First-principles data

Task: estimate the PBEsol result for Hf1 Sc2 Zn6 Zr3 (I4mm, tetragonal).
Answer: density of states within about 0.4 eV of the Fermi energy 0.733 states/eV per atom and ΔH_mix relative to ScZr2Zn3 (P4/mmm) and ScHf2Zn3 (P4/mmm) -0.285 meV/atom

Q: What does HISS give for a P_{N} center (3-fold site) in Ca3 N8 Nb3 Ta1 (R-3m, rhombohedral) (6.25% P)?
A: The density of states within about 0.4 eV of the Fermi energy is 0.194 states/eV per atom.

Task: estimate the rVV10 result for a Nb_{V} center (next to 1 S and 5 Se) in Mo2 S5 Se3 V2 (Pm, monoclinic) (1 in 4).
Answer: density of states within about 0.4 eV of the Fermi energy 0.583 states/eV per atom

Task: estimate the r2SCAN result for a V_{Ag}[0] center in Ag1 Pt4 Zn5 (P4/mmm, tetragonal) (40-atom cell).
Answer: density of states within about 0.4 eV of the Fermi energy 0.227 states/eV per atom

Q: What does BEEF-vdW give for a Mn_{Cr} center in Cr1 Rh7 (Fm-3m, cubic) (1 in 4)?
A: The density of states within about 0.4 eV of the Fermi energy is 1.204 states/eV per atom, the spin polarisation near the Fermi level is 15.32 % and the maximum local spin moment is 3.547 μB.

Task: estimate the PBEsol result for an Al_{Ga} center (7-fold site) in Ba4 Ga2 O1 (P21/m, monoclinic) (1 in 8).
Answer: density of states within about 0.4 eV of the Fermi energy 0.779 states/eV per atom

Q: What does r2SCAN give for a neutral Fe vacancy in Mn7Fe (Fm-3m) (32-atom cell)?
A: The density of states within about 0.4 eV of the Fermi energy is 0.751 states/eV per atom, the spin polarisation near the Fermi level is -55.74 %, the total magnetization of the cell is 115.3 μB and the maximum local spin moment is 3.801 μB.

Task: estimate the LDA result for A15 V3Pt (Pm-3n, cubic).
Answer: density of states within about 0.4 eV of the Fermi energy 1.203 states/eV per atom

Task: estimate the r²SCAN+SOC result for Ga substituting for Zn in Y4Ag3Zn (P4/mmm) (1 in 4).
Answer: density of states within about 0.4 eV of the Fermi energy 0.711 states/eV per atom

Task: estimate the HSE06 result for a Bi_{Sn} center in Ca1 Ga2 Sn1 (Pnma, orthorhombic) (1 in 8) (remark: doubtful).
Answer: density of states within about 0.4 eV of the Fermi energy 0.225 states/eV per atom

Q: What does r²SCAN+rVV10 give for a Pb_{Co} center in cubic Laves phase TiCo2 (1 in 16) (remark: doubtful: the cells may be in different spin or electronic states, so their differences needn't come from the stated change)?
A: The density of states within about 0.4 eV of the Fermi energy is 1.070 states/eV per atom.

Q: What does LDA give for Cu4 Pt1 Ta1 (F-43m, cubic) (remark: doubtful: the average over energy may be far from the value at the Fermi level itself, and can even change the other way)?
A: The density of states within about 0.4 eV of the Fermi energy is 0.440 states/eV per atom.

Task: estimate the r2SCAN result for Mg3Si2 (P4/mbm).
Answer: density of states within about 0.4 eV of the Fermi energy 0.263 states/eV per atom

Task: estimate the PBEsol result for a neutral Ga interstitial in Sr5InGa5 (P-6m2) (33-atom cell).
Answer: density of states within about 0.4 eV of the Fermi energy 0.482 states/eV per atom

Task: estimate the LDA result for a Se_{Si} center in 1T-SiTe2 (5.56% Se) (remark: doubtful: the k-mesh, or the interpolation on it, may be too coarse).
Answer: density of states within about 0.4 eV of the Fermi energy 0.440 states/eV per atom

Task: estimate the r²SCAN+D3(BJ) result for a N_{S} center in Nb3 S1 (C2, monoclinic) (1 in 8).
Answer: density of states within about 0.4 eV of the Fermi energy 0.580 states/eV per atom